Simulation summary

At the LAK on r2SCAN geometries level, a Ga atom (neighbours O at 1.83, 1.83, 1.84 and 1.86 Å; nearest metal Ga at 2.84 Å; 4.58 Å from the defect) at an O vacancy (charge +1; the missing O was bonded to 1 In and 2 Ga; nearest metals Ga at 1.8 Å, In at 1.9 Å, Ga at 2.8 Å, Ga at 3.2 Å and Ga at 3.6 Å) in amorphous In-Ga-Zn oxide (In:Ga:Zn = 2:3:1) (remark: not checked against measurements; a learned potential made the glass; the isotropic part lacks core polarization; this form is never the stable one in HSE06) shows a ⁶⁹Ga isotropic hyperfine coupling constant of 28.6 MHz, a ⁶⁹Ga hyperfine tensor principal component with the smallest absolute value of 26.5 MHz, a ⁶⁹Ga hyperfine principal value (intermediate in magnitude) of 27.1 MHz and a largest-magnitude principal value of the ⁶⁹Ga hyperfine tensor of 32.1 MHz.

According to LAK on r2SCAN geometries, a Ga atom (neighbours O at 1.85, 1.88, 1.91, 1.97 and 2.02 Å; nearest metal Ga at 2.84 Å; 5.26 Å from the defect) at an O vacancy (charge +1; the missing O was bonded to 3 Ga; nearest metals Ga at 1.8 Å, Ga at 2.1 Å, Ga at 3.0 Å, Ga at 3.2 Å and Ga at 3.3 Å) in am-Ga₂O₃ (remark: not checked against measurements; a learned potential made the glass; the isotropic part lacks core polarization; this form is never the stable one in HSE06) has a ⁶⁹Ga isotropic hyperfine coupling constant of 25.2 MHz, a ⁶⁹Ga hyperfine tensor principal component with the smallest absolute value of 23.5 MHz, a ⁶⁹Ga hyperfine principal value (intermediate in magnitude) of 23.6 MHz and a largest-magnitude principal value of the ⁶⁹Ga hyperfine tensor of 28.5 MHz.